Computed values

At the DFT (r2SCAN) level, a (010)-oriented slab of Ca2PdAu (about 9 Å thick (on the ordered crystal's own axes), with Cu for the outermost Au) (remark: doubtful) shows a DOS near EF (about ±0.2 eV) of 0.437 states/eV per atom. According to r2SCANh, the Si_{C} defect in Tl3CO3F [P6_3/m] (1 in 4) has a computed width of the largest electronic gap close to EF of 3.457 eV and a computed energy gap between occupied and unoccupied states of 3.457 eV.